Calculated properties

At the LAK on r2SCAN geometries level, a Ga atom (bonded to 4 O; 2.57 Å from the defect) at interstitial H (charge -1; as a hydroxyl; nearest metals Ga at 2.6 Å, In at 2.7 Å, In at 2.7 Å, In at 2.9 Å and Zn at 3.0 Å) in low-density non-crystalline InGaZnO$_{4}$ (mass density 5.24 g/cm³) (remark: such values missed their lab check; a learned potential made the glass; metals trap two of the electrons, and in HSE06 such forms are almost never as stable as charge +1; includes a lasting rearrangement of the glass) shows a ⁷¹Ga NMR quadrupolar coupling parameter C_Q of -13.9 MHz.